Formula  Space group  System  Theory  Effective mass of electrons [mₑ]
Ba2SnTiO6  Amm2  -  DFT (LDA)  0.38
Mo2SeS3  P3m1  +1.6% biaxial strain in the (0001) plane, other dimensions held  rev-vdW-DF2  0.62
Mg3SnGe2Si2N8  P1  -  DFT-r2SCAN  1.31
As2S3  P-1  -1.5% uniaxial strain along [100]  DFT (LDA)  0.62